First-principles data

Pb4SSe2Te [Cmmm]; HSE06; calculated band gap Eg 0.72 eV
Mg5TeSe4 [Immm]; r2SCANh+SOC; calculated band gap Eg 1.94 eV
CsAlF4 [P4/mmm], constrained to the RbAlF4 lattice; DD-PBE0; calculated band gap Eg 12.74 eV
HgSnAs2 [I-42d]; rSCAN; calculated band gap Eg 0.00 eV
InAlSb2 [R3m], (0001) plane strained biaxially by +0.75%; B3PW91; calculated band gap Eg 1.31 eV
FeF4 [Cmmm]; HSE06 (remark: not the ground state); calculated band gap Eg 2.68 eV
ZrTiW2Si2 [P4mm]; HSE06; calculated band gap Eg 0.00 eV
Ba2Ni2Pt [P-3m1]; r²SCAN; calculated band gap Eg 0.00 eV
NiMgGa [Amm2]; HSE06; calculated band gap Eg 0.00 eV
CrGa [P213]; LDA (remark: not the ground state; doubtful); calculated band gap Eg 0.00 eV
BiTeH [P-1]; HSE06; calculated band gap Eg 0.00 eV
Si5C2Ge3 [R3m], under 8 GPa; optPBE-vdW; calculated band gap Eg 0.00 eV
BaPb3O4 [I4mm], +1.5% uniaxial strain along [100]; PBEsol; calculated band gap Eg 1.84 eV
HfPd2Cu [I4/mmm]; HSE06; calculated band gap Eg 0.00 eV
ZnN6 [C2], biaxially strained by -2.4% in the (001) plane, cell otherwise fixed; LDA; calculated band gap Eg 3.36 eV
NbPtAg4 [F-43m]; HSE06; calculated band gap Eg 0.00 eV